RPBE on r2SCAN geometries run on tetragonal intermetallic NbAl3 in I4/mmm, No. 139, Sn impurity, rich limits from the elemental reference phases or the onset of spontaneous vacancy formation, neglecting secondary compound phases (remark: the same calculation in r2SCAN missed its lab check) finished: equilibrium activation energy for diffusion by the Al vacancy mechanism, relative to its most stable site (Nb-rich limit) = 2.06 eV, equilibrium activation energy for diffusion by the Al vacancy mechanism, relative to its most stable site (Al-rich limit) = 2.61 eV